Computed values

| compound | case | functional | remark | result |
|---|---|---|---|---|
| amorphous Al$_{2}$O$_{3}$ bearing 7.2 OH groups per square nanometer | surface O atom (bonded to H and 2 Al; donating an H bond to O; 2.5 Å below the adsorbate-free surface's top heavy atom) beside intact adsorbed InCl3, coverage 0.90 per nm² | r2SCAN+rVV10 | one small patch, and a learned potential made the glass; the surface is metastable, as it has a lower form; a bond of the surface opens | d(O–H) 1.00 Å; shortest O-Al bond distance 1.79 Å; maximum O–Al bond length 1.80 Å; H-to-acceptor separation in the H bond donated to oxygen 1.74 Å |
| α-cristobalite SiO2(101) with 4.9 single silanols per nm² | surface O atom (bonded to H and Si, and to Ge of the adsorbate; donating an H bond to O; level with the adsorbate-free surface's top heavy atom) beside intact adsorbed GeCl2, coverage 0.61 per nm² | r2SCAN+rVV10 | - | d(O–H) 0.98 Å; d(O–Si) 1.67 Å; r(O_surf–Ge_ads) 2.15 Å; H-to-acceptor separation in the H bond donated to oxygen 2.14 Å |
| hydroxylated monoclinic HfO2(-111), with 2.3 terminal OH and 2.3 bridging OH per nm² | O atom (in ClHHfO; bonded to H and Hf, and to Hf of the surface) of the adsorbed product of the step (O)2HfCl2* + H2O → (O)2HfCl(OH)* + HCl (earlier: HfCl4 binds at O-H and loses Cl as HCl, then the grafted group loses Cl as HCl to another O-H), coverage 0.76 per nm² | r2SCAN+rVV10 | the product may have lower forms | d(O–H) 0.97 Å; d(O–Hf) 2.02 Å; interatomic distance of the O-Hf bond (adsorbate to substrate) 2.31 Å; height above the topmost non-hydrogen atom of the adsorbate-free surface 0.6 Å |